Computed values

With rev-vdW-DF2, we obtain for migration of N atoms through the bulk iridium lattice (remark: the same calculation in r2SCAN missed its lab check) an Ea (diffusion, incl. any defect formation) of 2.06 eV. Calculations on bulk diffusion of oxygen in bcc tantalum with PBEsol (remark: the same calculation in r2SCAN missed its lab check) yield an Ea (diffusion, incl. any defect formation) of 1.04 eV. With r2SCAN, we obtain for diffusion of Zr along the Σ3 (112) symmetric tilt grain boundary with a [1-10] tilt axis in bcc Mo (remark: this method missed its lab check) a Q ∥ [1-10] (incl. any defect formation) of 3.99 eV, a Q ∥ [11-1] (incl. any defect formation) of 4.05 eV, an activation energy difference relative to bulk diffusion, along the easiest direction of -0.35 eV and an activation energy in the easiest direction minus the bulk value, plus the segregation energy of -0.41 eV. Calculations on Pt diffusion in bulk Rh with PBEsol (remark: the same calculation in r2SCAN missed its lab check) yield an Ea (diffusion, incl. any defect formation) of 3.98 eV. Calculations on Ni diffusion in bulk hcp Ru with RPBE (remark: the same calculation in r2SCAN missed its lab check) yield an Ea (diffusion, incl. any defect formation) of 4.52 eV. With RPBE, we obtain for Ag diffusion along the coincidence interface of Cu(111) with Ru(0001) (matched at 13:12 surface cells, rotated by 16.1°, Ru strained by -2.7% and -2.7%) (remark: the same calculation in r2SCAN missed its lab check; an idealized interface) a Q ∥ [-101] (incl. any defect formation) of 1.40 eV, a Q ∥ [1-21] (incl. any defect formation) of 1.40 eV, an activation energy difference relative to bulk diffusion, along the easiest direction of -0.15 eV and an activation energy in the easiest direction minus the bulk value, plus the segregation energy of -0.24 eV. Calculations on Cl diffusion along the Σ3 (112)[1-10] symmetric tilt grain boundary in fcc Cu with r2SCAN (remark: this method missed its lab check) yield a Q ∥ [11-1] (incl. any defect formation) of 1.32 eV. Calculations on Al diffusion along the coincidence interface of Cu(111) with bcc Ta(110) (matched at 14:10 surface cells, rotated by 10.2°, Ta strained by 3.1% and -2.7%) with r2SCAN (remark: this method missed its lab check; an idealized interface; may depend on the cell's width) yield a Q ∥ [-101] (incl. any defect formation) of 1.65 eV, a Q ∥ [1-21] (incl. any defect formation) of 1.65 eV, an activation energy difference relative to bulk diffusion, along the easiest direction of -0.23 eV and an activation energy in the easiest direction minus the bulk value, plus the segregation energy of -0.34 eV.